{"formula": "Y4SeO2", "sg": "R-3m", "case": "+1% equibiaxial strain in (11-20), other strain components zero", "xc": "r²SCAN", "mean nearest-neighbor separation [Å]": 2.504, "shortest bond length from O to its first coordination sphere [Å]": 2.378, "maximum first-shell O–neighbour separation r_max [Å]": 2.598}
{"formula": "Pt2CoFe9", "sg": "C2/m", "case": "+4.5% equibiaxial strain in (001), other strain components zero", "xc": "PBEsol", "mean nearest-neighbor separation [Å]": 2.502, "shortest bond length from Fe to its first coordination sphere [Å]": 2.451, "maximum first-shell Fe–neighbour separation r_max [Å]": 3.112}
{"formula": "TaCa2ScO6", "sg": "Fm-3m", "case": "using the ScPb2TaO6 cell parameters", "xc": "HSE06", "mean nearest-neighbor separation [Å]": 2.170, "mean bond length between the Ca site and its 12 nearest neighbours [Å]": 2.875}
{"formula": "Pd3CoHf2Ge3", "sg": "Amm2", "case": "using the Ti2CoPd3Ge3 cell parameters", "xc": "PBEsol", "mean nearest-neighbor separation [Å]": 2.512, "mean bond length between the Hf site and its 11 nearest neighbours [Å]": 2.838}
{"formula": "NbTa3O5", "sg": "Cm", "case": "using the Ta3NbN5 cell parameters", "xc": "r²SCAN", "mean nearest-neighbor separation [Å]": 2.137, "mean first-shell distance at the O site [Å]": 2.217}
{"formula": "Sn2TiSc3N2", "sg": "P3m1", "case": "+1.6% equibiaxial strain in (0001), other strain components zero", "xc": "r²SCAN", "mean nearest-neighbor separation [Å]": 2.423, "shortest bond length from N to its first coordination sphere [Å]": 2.178, "maximum first-shell N–neighbour separation r_max [Å]": 2.247}
{"formula": "Ta2O5", "sg": "C2/m", "case": "+2.4% uniaxial strain along [100], other dimensions held", "xc": "r²SCAN", "mean nearest-neighbor separation [Å]": 1.880, "shortest bond length from Ta to its first coordination sphere [Å]": 1.852, "maximum first-shell Ta–neighbour separation r_max [Å]": 2.113}
{"formula": "CoMn5", "sg": "P-62m", "case": "applied [0001]–[11-20] shear of +4.5%", "xc": "r²SCAN", "mean nearest-neighbor separation [Å]": 2.372, "shortest bond length from Co to its first coordination sphere [Å]": 2.376, "maximum first-shell Co–neighbour separation r_max [Å]": 2.466}
{"formula": "V2Si", "sg": "I4/mcm", "case": "using the Ta2Si cell parameters", "xc": "r²SCAN", "mean nearest-neighbor separation [Å]": 2.594, "mean bond length between the V site and its 15 nearest neighbours [Å]": 3.018}
{"formula": "Sn2Mn3", "sg": "Pnma", "case": "applied [100]–[010] shear of +3.6%", "xc": "PBEsol", "mean nearest-neighbor separation [Å]": 2.558, "shortest bond length from Sn to its first coordination sphere [Å]": 2.579, "maximum first-shell Sn–neighbour separation r_max [Å]": 3.163}
{"formula": "RhCr", "sg": "Pmma", "case": "applied [010]–[001] shear of +3.6%", "xc": "r²SCAN", "mean nearest-neighbor separation [Å]": 2.534, "shortest bond length from Rh to its first coordination sphere [Å]": 2.534, "maximum first-shell Rh–neighbour separation r_max [Å]": 2.800}
{"formula": "MnSn2Te4", "sg": "R-3m", "case": "using the Ge2MnTe4 cell parameters", "xc": "r²SCAN+rVV10", "mean nearest-neighbor separation [Å]": 2.831, "mean bond length between the Sn site and its 3 nearest neighbours [Å]": 2.875}
{"formula": "In2YbO4", "sg": "C2/m", "case": "applied [0001]–[1-100] shear of +1.5%", "xc": "r²SCAN", "mean nearest-neighbor separation [Å]": 2.084, "shortest bond length from O to its first coordination sphere [Å]": 1.988, "maximum first-shell O–neighbour separation r_max [Å]": 2.302}
{"formula": "Ga4BN4As", "sg": "R3m", "case": "using the Al4BN4As cell parameters", "xc": "r²SCAN+rVV10", "mean nearest-neighbor separation [Å]": 1.873, "mean first-shell distance at the Ga site [Å]": 1.880}
{"formula": "Ca2Al3Ga5", "sg": "Amm2", "case": "+3% biaxial strain in the (010) plane, other dimensions held", "xc": "r²SCAN", "mean nearest-neighbor separation [Å]": 2.762, "shortest bond length from Ga to its first coordination sphere [Å]": 2.560, "maximum first-shell Ga–neighbour separation r_max [Å]": 2.664}
{"formula": "LiSc2Mg2", "sg": "I4/mmm", "case": "+3% equibiaxial strain in (100), other strain components zero", "xc": "r²SCAN", "mean nearest-neighbor separation [Å]": 3.073, "shortest bond length from Sc to its first coordination sphere [Å]": 3.032, "maximum first-shell Sc–neighbour separation r_max [Å]": 3.563}
{"formula": "InRu4Lu5", "sg": "P4/mmm", "case": "using the Sc5Ru4In cell parameters", "xc": "r²SCAN", "mean nearest-neighbor separation [Å]": 2.789, "mean first-shell distance at the Lu site [Å]": 2.939}
{"formula": "Cr5B3", "sg": "I4/mcm", "case": "applied [001]–[100] shear of +3.38%", "xc": "r²SCAN", "mean nearest-neighbor separation [Å]": 2.065, "shortest bond length from Cr to its first coordination sphere [Å]": 2.120, "maximum first-shell Cr–neighbour separation r_max [Å]": 2.283}
{"formula": "BaO6", "sg": "C2/c", "case": "applied [001]–[010] shear of +2.4%", "xc": "r²SCAN", "mean nearest-neighbor separation [Å]": 1.517, "shortest bond length from Ba to its first coordination sphere [Å]": 2.745, "maximum first-shell Ba–neighbour separation r_max [Å]": 2.973}
{"formula": "LuF3", "sg": "Pmmn", "case": "using the LaF3 cell parameters", "xc": "PBEsol", "mean nearest-neighbor separation [Å]": 2.276, "mean bond length between the Lu site and its 10 nearest neighbours [Å]": 2.486}
{"formula": "ZnMg4Se5", "sg": "R-3m", "case": "using the Cd4ZnSe5 cell parameters", "xc": "r²SCAN", "mean nearest-neighbor separation [Å]": 2.802, "mean bond length between the Mg site and its 6 nearest neighbours [Å]": 2.821}
{"formula": "SnNa2MgS4", "sg": "I-4", "case": "using the MgNa2SnSe4 cell parameters", "xc": "PBEsol", "mean nearest-neighbor separation [Å]": 2.589, "mean bond length between the S site and its 4 nearest neighbours [Å]": 2.743}
{"formula": "Nb3TiCN3", "sg": "R3m", "case": "-4.5% equibiaxial strain in (10-10), other strain components zero", "xc": "r²SCAN", "mean nearest-neighbor separation [Å]": 2.090, "shortest bond length from Ti to its first coordination sphere [Å]": 2.024, "maximum first-shell Ti–neighbour separation r_max [Å]": 2.175}
{"formula": "Hg3Zn4Te7", "sg": "R3m", "case": "-4.5% biaxial strain in the (0001) plane, other dimensions held", "xc": "r²SCAN", "mean nearest-neighbor separation [Å]": 2.627, "shortest bond length from Te to its first coordination sphere [Å]": 2.576, "maximum first-shell Te–neighbour separation r_max [Å]": 2.747}